First-principles data

BN (space group F-43m), silicon–vacancy defect pair (Si$_{B}$–V$_{N}$), charge -1, spin 1/2, about C1 symmetry, nucleus: B with 3 N at 1.54 to 1.56 Å and 1 Si at 2.14 Å, with the most spin
functional: hybrid DFT (HSE06)
boron-11 quadrupole coupling constant (QCC): 0.44 MHz
electric field gradient asymmetry parameter: 0.49
spin-up minus spin-down electron count in the atom's Voronoi cell: 0.378 electrons
atomic s spin population ρ$_{s}$ (PAW sphere): 0.044 electrons
p-projected spin magnetization within the atom's PAW sphere: 0.211 electrons